Calculated properties

[PBEsol on HSE06 geometries] polar orthorhombic HfO2 (space group #29), tantalum substitutional on hafnium (Ta_Hf), charge -1, spin 1, about C1 symmetry, nucleus: Ta with 7 O at 2.12 to 2.31 Å, part of the defect and with the most spin (remark: the electron may be partly the host's own): net spin on the atom (in its Voronoi cell) = 1.127 electrons